DFT results

Calculations on NaLiCd2Cl6 (space group R3, No. 146) with DFT-r2SCAN yield a ⟨q_Bader⟩(Na) of 0.88 e, a ⟨q_Bader⟩(Li) of 0.92 e, a ⟨q_Bader⟩(Cd) of 1.24 e and a ⟨q_Bader⟩(Cl) of -0.71 e.
With r²SCAN+U, we obtain for BaNdCuO2(BO3) (space group P4bm, No. 100) a ⟨q_Bader⟩(Ba) of 1.59 e, a ⟨q_Bader⟩(Nd) of 2.24 e, a ⟨q_Bader⟩(Cu) of 1.13 e, a ⟨q_Bader⟩(B) of 2.40 e and a ⟨q_Bader⟩(O) of -1.47 e.
With DFT-r2SCAN, we obtain for CaPbSiO5 (space group C2/c, No. 15) a ⟨q_Bader⟩(Ca) of 1.66 e, a ⟨q_Bader⟩(Pb) of 2.25 e, a ⟨q_Bader⟩(Si) of 3.30 e and a ⟨q_Bader⟩(O) of -1.44 e.
With DFT-r2SCAN, we obtain for Bi2Ga2Al2O9 (space group Pbam, No. 55) a ⟨q_Bader⟩(Bi) of 1.94 e, a ⟨q_Bader⟩(Ga) of 2.01 e, a ⟨q_Bader⟩(Al) of 2.57 e and a ⟨q_Bader⟩(O) of -1.45 e.